Simulation summary

r2SCAN+SOC run on monoclinic Sc₅NbRu₈In₂ (space group P2/m, monoclinic) (remark: doubtful: it includes the strain energy of another functional's geometry) finished: formation energy from the elements = -0.50 eV per atom